{"formula": "one Sb adatom on free-standing monolayer 1H-MoS2 with one Mo replaced by Re", "case": "at the transition state for passing through", "xc": "r²SCAN+rVV10", "shortest Sb–Mo interatomic distance [Å]": 2.59, "sheet deformation energy [eV]": 8.11}